First-principles data

Crystal  Space group  System  Method  Calculated band gap [eV]  measured
Hf$_{2}$WSb  No. 123  -  HSE12s  0.0  -
IrAgSn$_{4}$  No. 123  -  r²SCAN+SOC  0.0  -
TaNb$_{2}$C$_{2}$  No. 71  same cell size and shape as ZrNb$_{2}$C$_{2}$  GGA-PBEsol  0.0  -
MgTiAg4  Cmmm  -  HSE03  0.0  -
AuAl  P63/mmc  on the lattice of AuSn  DFT-LDA  0.0  unstrained AuAl (monoclinic B31, P21/m): band gap = 0 eV (metallic, no gap)
Hf$_{2}$IrCo$_{3}$  No. 166  -  HSE  0.0  -
SnGe$_{3}$Si$_{8}$  No. 156  -  HSE  0.5  -
AgCu$_{2}$AsTe$_{4}$  No. 121  -  r²SCAN+SOC  0.0  -